Calculated properties

* sodium nickel cobalt oxide (NaNiCo3O8) in C2/m: r2SCAN+U hole mass along the a-axis 2.3 m₀, b-axis hole effective mass 3.6 m₀, hole effective mass perpendicular to the ab plane 28 m₀
* rubidium potassium nickel fluoride (Rb2KNiF6) in I4/mmm: r2SCAN+U mh (∥ ab) 2.6 m₀
* barium cadmium sulfide (BaCdS2) in Pnma: r2SCAN+rVV10 hole mass along the a-axis 0.38 m₀, hole eff. mass (c direction) 4.5 m₀, b-axis hole effective mass 4.6 m₀
* Tl3Zn2CrF9 in C2/m: r2SCAN+U valence-band hole effective mass at an angle of 2° to a 2.4 m₀, b-axis hole effective mass 10 m₀, mh* (2° from c*) 29 m₀